FeSi₂ (I4/mcm) / OFR2 (remark: not the ground state) / E_form: -0.2 eV/atom [measured: FeSi2 (β-lebeauite, Cmce): formation enthalpy = -19.4 kcal/mol (298 K)]